{"formula": "hydroxylated tetragonal SrTiO3(001), SrO-ended, with 3.3 OH that bridge two Sr and 3.3 lattice OH per nm²", "case": "band of the Ti-O stretch of OH bonded to two Sr and Ti (mixed with the symmetric Sr-O stretch of OH bonded to two Sr and Ti; skeletal bend at OH bonded to two Sr and Ti; 3 modes per cell), 1.2 nm² cell", "xc": "r2SCAN+rVV10", "remark": "such values missed their lab check in r2SCAN+rVV10; the real surface's full reconstruction is left out; less sure, as it couples to atoms that were held", "minimum harmonic wavenumber among the band's modes [cm^-1]": 466, "highest harmonic frequency in the band [cm^-1]": 471}
{"formula": "low-cristobalite SiO₂(101) (single-silanol coverage: 4.9 nm⁻²)", "case": "band of the umbrella of CH3 bonded to Si (3 modes per cell) at the reacting site before the step O-SiMe3* + AlMe3 → O-AlMe2* + SiMe4 (earlier: SiMe3(NMe2) binds at O-H and loses NMe2 as HNMe2), 1.6 nm² cell", "xc": "r2SCAN+rVV10", "remark": "such values missed their lab check in r2SCAN+rVV10", "minimum harmonic wavenumber among the band's modes [cm^-1]": 1268, "highest harmonic frequency in the band [cm^-1]": 1279}
{"formula": "Ge(100)-(2×1) with the dangling bond of each dimer atom saturated by Cl", "case": "band of the Ge-Cl stretch of Cl bonded to Ge (8 modes per cell), 1.3 nm² cell", "xc": "r2SCAN+rVV10", "minimum harmonic wavenumber among the band's modes [cm^-1]": 399, "highest harmonic frequency in the band [cm^-1]": 437, "harmonic frequency (E ⊥ surface) [cm^-1]": 437, "harmonic frequency for in-plane polarization [cm^-1]": 408}
{"formula": "Ir(111), with a quarter layer of O in fcc hollows (2×2)", "case": "band of the skeletal bend at CH bonded to two C and Ru (mixed with the antisymmetric Ru-C stretch of CH bonded to two C and Ru; 2 modes per cell) at the reacting site after the step RuCp2 → Ru(C5H5)* + C5H5*, 1.0 nm² cell", "xc": "r2SCAN+rVV10", "remark": "such values missed their lab check in r2SCAN+rVV10; the product may have lower forms", "minimum harmonic wavenumber among the band's modes [cm^-1]": 583, "highest harmonic frequency in the band [cm^-1]": 592}
{"formula": "(0001) surface of β-Si₃N₄ bearing 6.0 NH₂ and 6.0 NH per square nanometer", "case": "band of the N-H stretch of weakly hydrogen-bonded NH bonded to two Si (2 modes per cell) at the reacting site after the step N-H* + N-Hf(NH2)3* → (N)2Hf(NH2)2* + NH3 (earlier: HfCl4 binds at N-H and loses Cl as HCl, then NH3 replaces the grafted group's Cl with NH2, releasing HCl (three times)), 1.5 nm² cell", "xc": "r2SCAN+rVV10", "remark": "such values missed their lab check in r2SCAN+rVV10; the product may have lower forms", "minimum harmonic wavenumber among the band's modes [cm^-1]": 3407, "highest harmonic frequency in the band [cm^-1]": 3442}
{"formula": "(NH₂ + H)/Si(100)-(2×1) with one pair on every dimer and all pairs oriented alike along the row", "case": "band of the Si-N stretch of NH2 bonded to Si (2 modes per cell) at the reacting site after the step N-H* + SiMe3(NMe2) → N-SiMe3* + HNMe2, 1.2 nm² cell", "xc": "r2SCAN+rVV10", "remark": "the product may have lower forms", "minimum harmonic wavenumber among the band's modes [cm^-1]": 785, "highest harmonic frequency in the band [cm^-1]": 794}
{"formula": "pristine Al(111)", "case": "band of the rock of CH3 bonded to N (the 2nd highest in wavenumber of 3 such; 4 modes per cell) at the reacting site after the step Hf(NMe2)4 → Hf(NMe2)3* + NMe2*, 1.1 nm² cell", "xc": "r2SCAN+rVV10", "remark": "such values missed their lab check in r2SCAN+rVV10; the product may have lower forms", "minimum harmonic wavenumber among the band's modes [cm^-1]": 1138, "highest harmonic frequency in the band [cm^-1]": 1158}
{"formula": "clean Si₀.₅Ge₀.₅(001)-(2×1) surface", "case": "band of the antisymmetric deformation of SiH3 bonded to Si (2 modes per cell) at the reacting site after the step Si2H6(g) → Si2H5* + H* (at the two atoms of one dimer (bare Si and bare Si)), 2.5 nm² cell", "xc": "r2SCAN+rVV10", "remark": "the product may have lower forms", "minimum harmonic wavenumber among the band's modes [cm^-1]": 930, "highest harmonic frequency in the band [cm^-1]": 935}
{"formula": "bare Ru(0001)", "case": "band of the C-H stretch of CH3 bonded to N (the highest in wavenumber of 7 such; 2 modes per cell) at the reacting site after the step Ta(NMe2)5 → Ta(NMe2)4* + NMe2*, 1.0 nm² cell", "xc": "r2SCAN+rVV10", "remark": "such values missed their lab check in r2SCAN+rVV10; the product may have lower forms", "minimum harmonic wavenumber among the band's modes [cm^-1]": 3168, "highest harmonic frequency in the band [cm^-1]": 3185}
{"formula": "pristine W(110)", "case": "band of the symmetric W-O stretch of O bonded to C and two W (mixed with the Mo-C stretch of C bonded to Mo and O; 2 modes per cell) at the reacting site after the step Mo(CO)6 → Mo(CO)5* + CO*, 1.1 nm² cell", "xc": "r2SCAN+rVV10", "remark": "such values missed their lab check in r2SCAN+rVV10; the product may have lower forms", "minimum harmonic wavenumber among the band's modes [cm^-1]": 416, "highest harmonic frequency in the band [cm^-1]": 430}